Computed values

free-standing 2H-WS2 monolayer with an adsorbed Cu atom
functional: dielectric-dependent range-separated hybrid r2SCAN
remark: a charge is only barely stable; such values missed their lab check
acceptor ionization energy (0/-): 2.92 eV
acceptor level (0/-) below Ec: 0.01 eV
ε(0/-1) − E_vac: -3.51 eV

h-BN in P63/mmc, hexagonal, interstitial Fe (Fe_i)
functional: r2SCAN+rVV10 with HSE06 band edges
remark: a lower state may be missing; less sure for a partly filled d or f shell; an unsure finite-size correction; the host's gap may be too narrow
double donor level (2+/+) above Ev: 0.76 eV
double donor level (2+/+) below Ec: 4.76 eV

substitutional P on the Se site in freestanding 1T-HfSe2 monolayer
functional: r2SCAN+rVV10 + spin-orbit coupling
remark: such values missed their lab check
transition level (+/-) above Ev: -0.26 eV
transition level (+/-) below Ec: 1.04 eV
ε(+1/-1) − E_vac: -5.97 eV

C_S in free-standing puckered monolayer SnS
functional: r2SCAN+rVV10
remark: such values missed their lab check
donor level (+/0) above Ev: 0.17 eV
donor ionization energy (+/0): 1.70 eV
ε(+1/0) − E_vac: -4.78 eV
acceptor ionization energy (0/-): 1.03 eV
acceptor level (0/-) below Ec: 0.84 eV
ε(0/-1) − E_vac: -3.92 eV

4H-SiC in P63mc, Co on Si's site, on the hexagonal site of Si, net spin 0 μB at charge +1 and 1 μB at charge 0
functional: DD-r2SCAN
donor level (+/0) above Ev: 0.95 eV
donor ionization energy (+/0): 2.55 eV

alpha-GeTe in R3m, interstitial B
functional: r2SCAN+rVV10 with HSE06 band edges
remark: a lower state may be missing; spin-orbit coupling matters here, and is left out; this method missed its lab check
transition level (0/2-) above Ev: 0.29 eV
transition level (0/2-) below Ec: 0.43 eV

Si2N2O in Cmc21, vacancy of Si, net spin 0 μB at charge 0 and 1 μB at charge -1, in a metastable form at charge 0
functional: DFT-r2SCAN
remark: a lower electronic state was found; one charge is never the lowest (negative U); this method missed its lab check
acceptor ionization energy (0/-): 0.51 eV
acceptor level (0/-) below Ec: 5.12 eV

cubic Y2O3 in Ia-3, B on O's site
functional: r2SCAN with HSE06 band edges
remark: the host's gap may be too narrow; the carriers probably lie mostly on the host's atoms
triple donor level (3+/2+) above Ev: 3.49 eV
triple donor level (3+/2+) below Ec: 2.17 eV
transition level (2+/0) above Ev: 4.13 eV
transition level (2+/0) below Ec: 1.52 eV

fluorite CaF2, substitutional Na impurity at the Ca site (Na_Ca), in its lowest form at each charge
functional: DFT-HSE06
remark: not checked against measurements
acceptor ionization energy (0/-): 1.21 eV
linear pressure coefficient of ε(0/-1) − E_VBM: 4 meV/GPa
pressure coefficient of the depth of the (0/-1) charge transition level below the conduction band edge: 72 meV/GPa

rhombohedral MoS2, substitutional In impurity at the Mo site (In_Mo)
functional: r2SCAN+rVV10 with HSE06 band edges
remark: this method missed its lab check
acceptor ionization energy (0/-): 0.48 eV
acceptor level (0/-) below Ec: 0.95 eV
double acceptor level (-/2-) above Ev: 0.94 eV
double acceptor level (-/2-) below Ec: 0.49 eV

HfZrO4 in P21, monoclinic, substitutional Na impurity at the Hf site (Na_Hf), an ordered alloy
functional: G0W0 from r2SCAN + r2SCAN relaxation energies
remark: the host's gap may be too narrow; the carriers probably lie mostly on the host's atoms; not converged with the cell's size; not checked against measurements
transition level (-/3-) above Ev: 1.44 eV

extra W atom at an in-layer interstitial site of free-standing ML 2H-WSe2 at 2% tensile biaxial strain
functional: r2SCAN+rVV10
remark: the same atoms are lower as another defect; such values missed their lab check
donor level (+/0) above Ev: 0.37 eV
donor ionization energy (+/0): 1.08 eV
ε(+1/0) − E_vac: -5.07 eV
acceptor ionization energy (0/-): 1.56 eV
acceptor level (0/-) below Ec: -0.11 eV
ε(0/-1) − E_vac: -3.88 eV

HfO2 in Pca21, orthorhombic, vacancy–H defect pair (V_O–H_i), in its lowest form at each charge
functional: DFT-HSE06
remark: its two charges lie on unlike sites or axes; not checked against measurements
transition level (-/3-) above Ev: 5.52 eV
linear pressure coefficient of ε(-1/-3) − E_VBM: 19 meV/GPa
pressure coefficient of the depth of the (-1/-3) charge transition level below the conduction band edge: -10 meV/GPa

AlN, interstitial C (C_i), net spin 0 μB at charge +4 and 1 μB at charge +3
functional: HISS
remark: one charge is never the lowest (negative U); the same atoms are lower as another defect; an unsure charge correction; this method missed its lab check
transition level (4+/3+) above Ev: 1.66 eV
transition level (4+/3+) below Ec: 4.96 eV

GeSi3 in P-4m2, tetragonal, substitutional F impurity at the Ge site (F_Ge), an ordered alloy
functional: r2SCAN with HSE06 band edges
remark: a charge may not be stable; this method missed its lab check
acceptor ionization energy (0/-): 0.83 eV
acceptor level (0/-) below Ec: 0.09 eV

AlSb in F-43m, interstitial Mo
functional: r2SCAN+rVV10 with HSE06 band edges
remark: a lower state may be missing; spin-orbit coupling matters here, and is left out; less sure for a partly filled d or f shell; a charge may not be stable
double donor level (2+/+) above Ev: 0.16 eV
double donor level (2+/+) below Ec: 1.60 eV

an adatom of Hf on free-standing monolayer 1T-PtSe2
functional: rev-vdW-DF2
remark: the same atoms are lower as another defect; such values missed their lab check
donor level (+/0) above Ev: 0.06 eV
donor ionization energy (+/0): 1.24 eV
ε(+1/0) − E_vac: -5.80 eV

nickel adatom on free-standing single-layer 1T-HfS2
functional: r2SCAN+rVV10 + spin-orbit coupling
remark: such values missed their lab check
double donor level (2+/+) above Ev: -0.28 eV
double donor level (2+/+) below Ec: 1.84 eV
ε(+2/+1) − E_vac: -6.92 eV
donor level (+/0) above Ev: 0.39 eV
donor ionization energy (+/0): 1.18 eV
ε(+1/0) − E_vac: -6.25 eV

interstitially incorporated Y in amorphous Si3N4, mean over cells' lowest sites
functional: r2SCAN+rVV10 on r2SCAN geometries
remark: not checked against measurements; a learned potential made the glass; the guest binds to a flaw of the glass in some cells
transition level (3+/+) above Ev: 0.81 eV

an adatom of Au on free-standing monolayer 1T-ZrS2
functional: rev-vdW-DF2
remark: a shallow level, mostly set by the cell's size; depends on the cell's size; such values missed their lab check
donor level (+/0) above Ev: 0.93 eV
donor ionization energy (+/0): 0.21 eV
ε(+1/0) − E_vac: -5.66 eV

B-Nb2O5, interstitial Ti (Ti_i)
functional: DFT-HSE06
remark: a lower state may be missing; less sure for a partly filled d or f shell; the host's gap is unsure; this method missed its lab check
transition level (4+/3+) above Ev: 3.30 eV
transition level (4+/3+) below Ec: 0.87 eV
triple donor level (3+/2+) above Ev: 3.78 eV
triple donor level (3+/2+) below Ec: 0.39 eV

AlAs, interstitial Mo (Mo_i)
functional: DFT-HSE06
remark: a lower state may be missing; less sure for a partly filled d or f shell; this method missed its lab check
double donor level (2+/+) above Ev: 0.45 eV
double donor level (2+/+) below Ec: 1.64 eV
donor level (+/0) above Ev: 1.03 eV
donor ionization energy (+/0): 1.06 eV

N on As's site in free-standing monolayer arsenene (buckled honeycomb)
functional: r2SCAN+rVV10 + spin-orbit coupling
remark: depends on the cell's size; such values missed their lab check
acceptor ionization energy (0/-): 1.96 eV
acceptor level (0/-) below Ec: -0.17 eV
ε(0/-1) − E_vac: -3.58 eV

O_ads on free-standing monolayer puckered GeS
functional: DFT-HSE06
remark: the defect holds the carrier little better than the perfect sheet does; the same atoms are lower as another defect; an unsure charge correction; such values missed their lab check
transition level (2+/0) above Ev: -0.26 eV
transition level (2+/0) below Ec: 2.71 eV
ε(+2/0) − E_vac: -5.85 eV

monoclinic ZrO2 in P21/c, monoclinic, substitutional Rh impurity at the Zr site (Rh_Zr), net spin 0 μB at charge -1 and 1 μB at charge -2
functional: DD-r2SCAN
remark: one charge is never the lowest (negative U)
double acceptor level (-/2-) above Ev: 4.31 eV
double acceptor level (-/2-) below Ec: 1.70 eV

Al7BN8 in Cm, monoclinic, interstitial As (As_i), an ordered alloy
functional: r2SCAN with HSE06 band edges
remark: a lower state may be missing; a charge may not be stable; the carriers may be the host's own; the host's gap may be too narrow
triple acceptor level (2-/3-) above Ev: 4.98 eV
triple acceptor level (2-/3-) below Ec: 0.10 eV

GaN, substitutional Hg impurity at the Ga site (Hg_Ga), net spin 2 μB at charge +1 and 1 μB at charge 0
functional: HISS
remark: this method missed its lab check
donor level (+/0) above Ev: 0.48 eV
donor ionization energy (+/0): 3.58 eV

InGaZnO4 in P2/m, monoclinic, Si–O defect pair (Si_Ga–O_i), with its cations ordered, in its lowest form at each charge
functional: DFT-HSE06
remark: the pair may not be bound; not checked against measurements
double donor level (2+/+) above Ev: 0.40 eV
linear pressure coefficient of ε(+2/+1) − E_VBM: -35 meV/GPa
pressure coefficient of the depth of the (+2/+1) charge transition level below the conduction band edge: 58 meV/GPa

oxygen interstitial (O_i) in amorphous In-Ga oxide with In:Ga = 2:1, at a site where it rests at charge 0 as a peroxide ion, with O bonded to Ga at 1.98 Å, In at 2.30 Å, In at 2.32 Å, and O bonded to Ga at 2.13 Å, In at 2.13 Å
functional: DFT-r2SCAN
remark: a learned potential made the glass; not checked against measurements, and a related check on crystals missed; one site in one model
transition level (0/2-) above Ev: 0.70 eV

cubic SrTiO3 in Pm-3m, cubic, substitutional Ru impurity at the Sr site (Ru_Sr)
functional: DD-RSH-CAM
remark: less sure for a partly filled d or f shell; a charge may not be stable
double acceptor level (-/2-) above Ev: 4.07 eV
double acceptor level (-/2-) below Ec: 0.20 eV

ferroelectric LiTaO3 in R3c, P on O's site
functional: DD-RSH-CAM
remark: this method missed its lab check
transition level (3+/-) above Ev: 4.85 eV
transition level (3+/-) below Ec: 1.78 eV

zinc-blende GeSi, substitutional La impurity at the Ge site (La_Ge)
functional: DFT-HSE06
remark: not converged with the cell's size; less sure for a partly filled d or f shell; a charge may not be stable; not checked against measurements
donor level (+/0) above Ev: 0.31 eV
donor ionization energy (+/0): 0.79 eV
acceptor ionization energy (0/-): 0.42 eV
acceptor level (0/-) below Ec: 0.67 eV